First-principles data

compound & functional & remark & spin contribution to the Dy magnetic moment [Bohr magnetons] & experiment \\
\hline
α-Dy & RPBE & 4f moments left out & 0.00 & ordered moment 9.5 μB (for Dy, same in ferromagnetic and helical states, neutron diffraction) \\